{"formula": "Au2YBaGe2", "sg": "P-3m1", "xc": "DFT (r2SCAN)", "nearest neighbours (Au–Ge) [Å]": 2.61, "nearest neighbours (Y–Au) [Å]": 3.06, "nearest neighbours (Ba–Ge) [Å]": 3.51}